{"compound": "Al in Ag at 600 K", "method": "DFT (r2SCAN)", "ΔG_seg (bulk → GB) [eV]": -0.141, "GB segregation energy at the energetically preferred site [eV]": -0.236, "solute misfit volume [Å3]": -2.46}